Computed values

In2ScN3 [No. 7] | r2SCAN meta-GGA | formation enthalpy -0.69 eV per atom
CuHgPCl [P21/c] | r2SCAN+rVV10 | formation enthalpy -0.37 eV per atom
famatinite-type Ga3InN4 | r2SCAN meta-GGA | formation enthalpy -0.48 eV per atom
CrMoO3 [P2/c] | r2SCAN+U | formation enthalpy -2.12 eV per atom
Hg2GeBi4 [Pm] | r2SCAN+rVV10 | formation enthalpy 0.04 eV per atom
VPO5 [Pmmn], no spin | r2SCAN meta-GGA | formation enthalpy -2.26 eV per atom; vs lab value: VPO5 (phase not stated): formation enthalpy = -1658.5 kJ/mol (298 K)
Au4TiLa2O2 [No. 2] | r2SCAN meta-GGA | formation enthalpy -1.70 eV per atom
BeCuLi3S3 [No. 8] | r2SCAN meta-GGA | formation enthalpy -1.11 eV per atom
In2YN3 [No. 31] | r2SCAN meta-GGA | formation enthalpy -0.66 eV per atom
CaSeO4 [No. 152] | r2SCAN meta-GGA | formation enthalpy -1.75 eV per atom; vs lab value: CaSeO4 (phase not stated): formation enthalpy = -265.25 kcal/mol (298 K)
SrO2 [No. 187] | r2SCAN meta-GGA | formation enthalpy -1.86 eV per atom; vs lab value: SrO2 (I4/mmm): formation enthalpy = -153.6 kcal/mol (298 K)
ZnSnS [P3] | r2SCAN+rVV10 | formation enthalpy -0.57 eV per atom